Calculated properties

r²SCAN predicts that Ti10NiSb5 (space group I422) has a reflectance (450 nm) of 42 %, a reflectance (550 nm) of 44 %, a reflectance (633 nm) of 47 % and a reflectance (650 nm) of 48 %.
r²SCAN predicts that Ca2ZnP2 (space group P21/c, monoclinic) has a mean electron mass of 0.93 electron masses.